Within r²SCAN+D3(BJ)-ATM, a neutral As-on-Pd antisite (AsPd) (site 2 of 3) in La2Pd4As3P [P-4m2, tetragonal] (40 atoms per supercell) is found to have a density of states N(E) averaged over approximately EF ± 0.4 eV of 0.340 states/eV per atom.